{"formula": "clean (-111)-oriented monoclinic HfO2 surface", "case": "surface Hf atom (bonded to 6 O, and to Cl of the adsorbate; 1.3 Å below the adsorbate-free surface's top heavy atom; one of 3 alike) beside the adsorbed product of the step TiCl3* → TiCl2* + Cl* (earlier: TiCl4 dissociates at its bond to Cl), coverage 0.76 per nm²", "xc": "HSE06 ΔSCF on r²SCAN+rVV10 geometries", "remark": "its lab check passed, but had no case like this; its calibration, in a metal, may not carry over; the product may have lower forms; less sure for a transition metal in a compound", "core-level Hf 4f7/2 binding energy (from the vacuum level of the adsorbate-free surface, calibrated to one measured line) [eV]": 21.84}